PBEsol run on Hf3N4 [Fd-3m] finished: mass density = 10.84 g/cm3, mean nearest-neighbour distance = 2.099 Å, Hf-site bond distance averaged over the first neighbor shell = 2.150 Å; vs observed: Hf3N4 (cubic (c-Hf3N4), I-43d): density = 13.06 g/cm³
PBE run on AlScLa2O6 [P4/mmm, No. 123] finished: mass density = 6.056 g/cm3, mean nearest-neighbour distance = 2.087 Å, unit-cell parameter a = 5.539 Å, unit-cell parameter c = 3.984 Å, mean La-site bond distance (CN = 12) = 2.786 Å